DFT results

- ordered Hg0.5Zn0.5Te(11-20) surface (space group R3m, #160), 9.1 Å film: GGA-PBE ionisation energy 5.1 eV
- ordered WS0.5Se1.5 (space group P21/m, #11), 2D form, 2 layers: LDA ionisation energy 5.5 eV
- ordered Sb2S1.5Te1.5(010) surface (space group C2/m, #12), 8.2 Å film: GGA-PBEsol ionisation energy 4.7 eV
- GaAlO3(11-20) surface (space group R3c, #161), 9.8 Å film: GGA-PBEsol ionisation energy 7.1 eV
- LaSbTe(100) surface (space group P4/nmm, #129), 8.8 Å film: LDA ionisation energy 4.7 eV
- 2H-gallium(III) antimonide(10-10) surface, 14.9 Å film: PW91 ionisation energy 4.5 eV [measured: GaSb (F-43m): ionisation energy 4.76 eV]
- wurtzite indium monophosphide(10-10) surface (space group P63mc, #186), 3.6 Å film: PBE+D3 ionisation energy 5.1 eV [measured: InP (phase not stated): ionisation energy 5.69 eV (photothreshold)]
- ScN (scandium(III) nitride), slab cut parallel to the (001) plane, about 11 Å thick: GGA-PBE ionisation energy 3.6 eV
- SnSSe (space group P63mc), sheet, 4 layers: MS2 (remark: doubtful) ionisation energy 6.6 eV
- Al2O3 (space group R-3), (11-20) surface, 4.8 Å film: r²SCAN ionisation energy 7.2 eV
- WSeTe (space group Pnnm, #58), 2D form, 1 layer: LDA ionisation energy 5.0 eV
- ordered PbS0.5Se0.5(11-20) surface (space group R-3m, #166), 8.5 Å film: HSE ionisation energy 5.0 eV